Calculations on the (210) face of cubic MgTaIrZn [F-43m, no. 216] with r2SCAN (remark: may be polar) yield a surface energy of 2.11 J/m².
Calculations on the (001) surface of Y2CdSe4 [Pnma] with r²SCAN+rVV10 (remark: perhaps lowered by a distortion) yield a surface energy of 0.74 J/m².
With r2SCAN, we obtain for the (001) surface of BaMgSe2 [Pnma] a surface energy of 0.54 J/m².
With r²SCAN+U, we obtain for the (010) face of monoclinic NiMnAl4O9 [Cc, no. 9] a surface energy of 2.00 J/m².
With r2SCAN, we obtain for the (10-1) face of monoclinic Zn24S23 [Pm, no. 6] (remark: may be polar) a surface energy of 0.64 J/m².
Calculations on the (010) surface of RaCO3 [Pbcm] with r²SCAN+rVV10 yield a surface energy of 0.35 J/m².
Calculations on the (110) face of cubic Ag3Sn2Si3P6 [I-43m, no. 217] with r²SCAN+rVV10 (remark: may be polar) yield a surface energy of 1.03 J/m².
Calculations on the (001) face of triclinic RhTa7Nb7ReO40 [P1, no. 1] with r2SCAN yield a surface energy of 0.70 J/m².
Calculations on the (111) face of B2 ScRu [Pm-3m, no. 221] with r2SCAN yield a surface energy of 2.15 J/m².
With PBEsol, we obtain for the (112) face of tetragonal Ni4Zn2AlGe [P4/mmm, no. 123] (NM calculation) a surface energy of 1.53 J/m².
With r2SCAN, we obtain for the (114) face of tetragonal Ti3Ga [I4/mmm, no. 139] a surface energy of 2.09 J/m².
Calculations on the (110) face of Gd2Zr2O7 pyrochlore with r2SCAN yield a surface energy of 1.35 J/m².